Simulation summary

near-interfacial V_O in an amorphous Al2O3/InGaZnO4 bilayer, both layers amorphous, 2.0 Å into the amorphous Al2O3 from interface 2, total charge 0, reaction: the O vacancy + H2 → 2 H on its cations | RPBE (remark: one path at one site in one model; may include a change elsewhere in the stack; not checked against measurements) | energy of the final state with respect to the neutral site plus free H2: 0.28 eV